{"compound": "Th2AsS", "space_group": "R-3m", "method": "phonons alone in r2SCAN, at 300 K", "mean free path of electrons at 300 K in r2SCAN [nm]": 7.1}
{"compound": "Ca3Re2N6", "space_group": "I4/mmm, tetragonal", "method": "phonons alone in r2SCAN, at 300 K", "mean free path of electrons at 300 K in r2SCAN [nm]": 2.5}
{"compound": "LaRu2GeSi", "space_group": "I4mm, tetragonal", "method": "phonons alone in r2SCAN, at 300 K", "mean free path of electrons at 300 K in r2SCAN [nm]": 9.8}
{"compound": "SrMg4Ga", "space_group": "Cmcm, orthorhombic", "method": "phonons alone in r2SCAN, at 300 K", "mean free path of electrons at 300 K in r2SCAN [nm]": 14.5}
{"compound": "RbIn4", "space_group": "I4/mmm", "method": "phonons alone in r2SCAN, at 300 K", "mean free path of electrons at 300 K in r2SCAN [nm]": 9.9}
{"compound": "ScPdAu3", "space_group": "Cm, monoclinic", "method": "phonons alone in r2SCAN, at 300 K", "mean free path of electrons at 300 K in r2SCAN [nm]": 10.7}